Calculated properties

We ran r2SCAN meta-GGA on Mn6O (No. 162) and found that its density of states within about 0.2 eV of the Fermi level is 1.023 states/eV per atom.
When La4NiPdN4 (No. 65) (+1.2% biaxial strain in the (001) plane) is calculated with HSE06 hybrid DFT, the calculated band gap is 0.00 eV.
When La3FeO6 (No. 36) is calculated with r2SCAN meta-GGA, the lattice constant a is 9.390 Å, the lattice constant b is 11.82 Å, the lattice constant c is 5.699 Å, the density is 5.973 g/cm³ and the mean distance to the nearest neighbour is 2.124 Å.
We ran rev-vdW-DF2 on ordered In0.75Ga0.25S (No. 8) (+2% biaxial strain in the (100) plane, other dimensions held) and found that its hole mass (harmonic mean over directions) is 0.175 m_e, its energy relative to the unstrained cell is 5.752 meV/atom and its mean in-plane stress, positive in tension is 1.845 GPa.
We ran HSE06 hybrid DFT on Ag2CuAlSe4 (I-4) and found that its density of states within about 0.2 eV of the Fermi level is 0.636 states/eV per atom.
When γ-Ni2SiO4 (+3% biaxial strain in the (001) plane, other dimensions held) is calculated with PBEsol+DMFT, the largest lasting moment of a d shell in the paramagnet is 1.890 μB and the largest instantaneous moment of a d shell is 1.919 μB.
When HfTiVSe6 (No. 8) (+1.5% uniaxial strain along [010]) is calculated with PBEsol+DMFT, the largest lasting moment of a d shell in the paramagnet is 1.244 μB, the largest instantaneous moment of a d shell is 2.067 μB and the mass enhancement of the quasiparticles is 1.899.
When BaRhSO6 (No. 149) is calculated with r2SCAN meta-GGA, the net moment is 0.11 μB per atom.
We ran RS-DDH on CoCu3C6N6 (No. 162) and found that its calculated band gap is 4.92 eV.
We ran r2SCAN meta-GGA on Sr3RuO6 (R-3) and found that its energy of formation is -2.35 eV per atom.
When VPd3 (No. 221) (+0.5% biaxial strain in the (001) plane) is calculated with GGA-PBEsol, the net moment is 0.31 μB per atom.
We ran optB86b-vdW on Ag15P4S16Cl3 (No. 220) and found that its calculated band gap is 1.23 eV.
When CaHfN2 (Pmmn) is calculated with GGA-PBEsol (remark: without LO-TO splitting), the top optical phonon is 756 cm⁻¹.
We ran HSE06 hybrid DFT on CdO (No. 225) (-2% biaxial strain in the (001) plane) and found that its calculated smallest direct gap is 2.312 eV, its energy relative to the unstrained cell is 7.266 meV/atom and its mean in-plane stress, positive in tension is -4.706 GPa. In experiments on unstrained CdO (cubic, Fm-3m), the smallest direct gap is 2.27 eV.
We ran GGA-PBEsol on ScCu2Zn (No. 221) and found that its density of states within about 0.4 eV of the Fermi level is 0.556 states/eV per atom and its energy relative to the Fm-3m order is 65.37 meV/atom.
When Sr2WTiO6 (No. 12) is calculated with r2SCAN meta-GGA, the density of states within about 0.2 eV of the Fermi level is 0.286 states/eV per atom.